Compound & Space group & Case & Theory & Result \\
\hline
ScRuAl$_{5}$ & P4/mmm & - & WC & electronic density of states near the Fermi level (within about 0.2 eV) 0.373 states/eV per atom \\
TiPtSe4 & P2/m & - & SOGGA & electronic density of states near the Fermi level (within about 0.2 eV) 0.308 states/eV per atom \\
MoPt$_{2}$ & Immm & -1% biaxial strain parallel to (010) & r2SCAN+SOC & electronic density of states near the Fermi level (within about 0.2 eV) 0.594 states/eV per atom; avg. Fermi velocity v$_{F}$ 5.305 10⁵ m/s \\
NbTiMoCo & P4mm & - & DFT (LDA) & electronic density of states near the Fermi level (within about 0.2 eV) 0.843 states/eV per atom; avg. Fermi velocity v$_{F}$ 2.491 10⁵ m/s \\